According to B3LYP-D4/C-PCM, the intermediate in the aqueous cleavage of the Ge-Si bond of GeH2-Si on an edge of a ten-atom cage cut from silicon and capped with H, as on a (100) face, with Si elsewhere (a cluster model of SiGe) by F⁻ (3 further explicit waters, etchant at 1 mol/L, direct path with no adduct; at this point: with the bond broken and a new group on the center) has a Ge–Si(leaving group) distance of 4.419 Å.

At the B3LYP-D4/C-PCM level, the third transition state in the aqueous oxidation of the Ge-Si bond of Ge(SiH3)(OH)2-SiH3 (a cluster model of SiGe) by HO2⁻ (2 further explicit waters, etchant at 1 mol/L, multistep oxidation; at this point: Ge-O forms and O-O breaks) shows a Ge–Si(leaving group) distance of 2.826 Å, an imaginary-mode frequency ν_i (magnitude) of 246 1/cm, a Ge-O distance (forming bond) of 2.593 Å and a ∠(forming bond, bond to LG) of 37 degrees.

According to B3LYP-D4/C-PCM, the third activated complex of the reaction in which an aqueous OH⁻ ion breaks the germanium–silicon bond of the SiGe model compound Ge(SiH₃)(OH)F-SiH₃ (3 further explicit waters, etchant at 1 mol/L, associative path; at this point: H transfer) has a Ge–Si(leaving group) distance of 4.073 Å and an imaginary-mode frequency ν_i (magnitude) of 1121 1/cm.

At the B3LYP-D4/C-PCM level, the first transition state for NH₃-assisted hydrolysis of the Ge–Si bond in GeH(SiH₃)(OH)-SiH₃ (SiGe cluster model) in aqueous solution (3 further explicit waters, etchant at 1 mol/L, associative path; at this point: Ge-O forms and H transfer) shows a Ge–Si(leaving group) distance of 2.390 Å, an imaginary-mode frequency ν_i (magnitude) of 653 1/cm, a Ge-O distance (forming bond) of 2.484 Å and a ∠(forming bond, bond to LG) of 81 degrees.